Computed values

At the HSE06-D3(BJ)//r2SCAN+rVV10 level, the etch step (*Si)GeH(OH)2 → *Si(OH) + GeH(OH)(g) (GeH(OH) leaving) on Si(111) surface with each topmost Si atom bonded to one H atom (1.15 nm² cell) (remark: its k-points omit Γ, so the gap may be too wide) shows a bottom of the slab's unoccupied states relative to vacuum at the end of the step, with any evolved gas removed of -3.39 eV.